Computed values

crystal	system	functional	remark	result
Si(110):H	reaction SnCl4(g) + H* → SnCl3* + HCl(g) (exchange with a surface group; the two bonds swap partners) at a surface Si atom, slab model with a 1.25 nm² lateral cell	transition-state theory on HSE06-D3(BJ)//r²SCAN+rVV10	not checked against measurements	lg(r/s⁻¹) per free surface site, gas → TS, 1 Torr, 400 °C -8.2; lg(r/s⁻¹) per free surface site, gas → TS, 1 Torr, 600 °C -5.8; lg(r/s⁻¹) per free surface site, gas → TS, 1 Torr, 800 °C -4.2; lg(r/s⁻¹) per free surface site, gas → TS, 1 Torr, 1000 °C -3.1; log10 k (s⁻¹) for barrier crossing from the adsorbed state, 400 °C -0.2; log10 k (s⁻¹) for barrier crossing from the adsorbed state, 600 °C 2.8
low-cristobalite SiO2(101) with 4.9 F per nm²	ligand transfer F* + AlCl2(CH3) → Cl* + AlFCl(CH3), which hands Cl to a top Si atom (originally bonded to 3 O and 1 F), periodic surface cell, 1.63 nm² in area	transition-state theory on RPBE//r²SCAN+rVV10	r2SCAN+rVV10 missed its lab check on barriers; a higher saddle may lie on the way; the products lie above the transition state	log10 of the pseudo-first-order rate constant in s⁻¹ per free site, from the gas at 1 Torr and 150 °C -13.7; log10 of the pseudo-first-order rate constant in s⁻¹ per free site, from the gas at 1 Torr and 250 °C -11.1; log10 of the pseudo-first-order rate constant in s⁻¹ per free site, from the gas at 1 Torr and 350 °C -9.3